Si2CO6 (C2)
functional: revPBE
calculated min. direct gap: 6.838 eV

N2 V1 Zr1 (P-3m1, No. 164), (0001) biaxial strain, ε = -4.5%
functional: PBEsol
density of electronic states g(E) within roughly 0.2 eV on either side of the Fermi level: 0.538 states/eV per atom
mean magnitude of the group velocity on the Fermi surface: 3.863 10⁵ m/s
strain energy E_s: 61.70 meV per atom
average of the two in-plane principal stresses (tension taken as positive): -23.70 GPa

ordered MnSb0.5As0.5 (P-6m2, No. 187)
functional: LDA
atomic volume: 16.7 Å³ per atom

Cu2 Mn1 Ni2 (I4/mmm, No. 139)
functional: vdW-DF-C09
density of electronic states g(E) within roughly 0.2 eV on either side of the Fermi level: 1.219 states/eV per atom
spin polarisation in the vicinity of the Fermi level: -42.46 %
max. atomic spin moment m_s: 2.709 Bohr magnetons

ordered PbGeS0.5Se3.5 (Cm, No. 8)
functional: r2SCAN+rVV10
density of electronic states g(E) within roughly 0.4 eV on either side of the Fermi level: 0.305 states/eV per atom

Cd2 Hg1 O3 (Cm, No. 8)
functional: PBE
atomic volume: 17.6 Å³ per atom

ordered Ta0.5Nb0.5C (R-3m, No. 166)
functional: PBE
density of electronic states g(E) within roughly 0.2 eV on either side of the Fermi level: 0.345 states/eV per atom
mean magnitude of the group velocity on the Fermi surface: 7.344 10⁵ m/s
Drude ħω_p (rms average over x, y and z): 7.112 eV
bare in-plane plasma frequency ω_p,ab: 7.329 eV
c-axis Drude plasma frequency: 6.658 eV
mean ρ_0 × λ over crystal directions: 7.945 10⁻¹⁶ Ω m²

Mo3Sb7 (Im-3m)
functional: r2SCAN
E_f: 0.00 eV atom⁻¹